{"compound": "orthorhombic CoFeNi3", "space_group": "Imm2", "method": "EAM (force field)", "Voigt–Reuss–Hill shear modulus [GPa]": 68.48, "Hill Young's modulus EH [GPa]": 180.5, "ν_VRH": 0.318, "aggregate compressional wave velocity VP [km s⁻¹]": 5.421, "transverse elastic wave velocity in the polycrystal [km s⁻¹]": 2.802, "θD from the mean sound velocity [K]": 419.0}
{"compound": "trigonal NbSSe5Ti2", "space_group": "P3m1", "system": "under biaxial strain of +3% in the (0001) plane, other dimensions fixed", "method": "r2SCAN+rVV10", "strain-induced change in total energy [meV/atom]": 17.59, "mean in-plane normal stress in the tension-positive convention [GPa]": 4.306}
{"compound": "orthorhombic Re2U", "method": "HSE12s", "calculated electronic band gap [eV]": 0.0}
{"compound": "Sr2MgAl7", "space_group": "P-4m2", "method": "PBEsol", "average DOS within approximately ±0.2 eV of the Fermi level [states/eV per atom]": 0.230}